Calculated properties

When AlAs3In2 [Cm] is calculated with mBJ, the effective mass of electrons is 0.09 m_e.
We ran r2SCAN+D3(BJ) on AsCl2F [Cm] (pressure: 1 GPa) (remark: doubtful: it relaxed to a cell whose proportions differ from the given one's by over 8%) and found that its effective mass of electrons is 0.96 m_e.